First-principles data

polar Pca2₁ Hf0.5Zr0.5O2 with cation-site fractions of 6.25% Ga and 6.25% P, zero pressure, one Hf14Zr14Ga2P2O64 SQS by r²SCAN+rVV10 (remark: not checked against measurements) → direction-averaged optical permittivity 4.70
Ti-substituted Hf0.5Zr0.5O2 with the tetragonal P42/nmc structure and an Ti cation fraction of 12.5%, epitaxially strained to the (001) plane of the polar phase at -2% biaxial strain, in its own lowest-energy orientation, single Hf14Zr14Ti4O64 SQS by DFT (LDA) (remark: not checked against measurements; the tetragonal cell is distorted, and is tetragonal only on average) → direction-averaged optical permittivity 5.52
tetragonal (P42/nmc) Hf0.5Zr0.5O2 with N on 3.12% of the anion sites and compensating vacancies on 1.56% of the O sites, clamped to the polar phase's (001) plane at -2% biaxial strain, in its own lowest orientation, one quasi-random Hf16Zr16O61N2 cell by r²SCAN+rVV10 (remark: not checked against measurements; the tetragonal cell is distorted, and is tetragonal only on average) → direction-averaged optical permittivity 5.03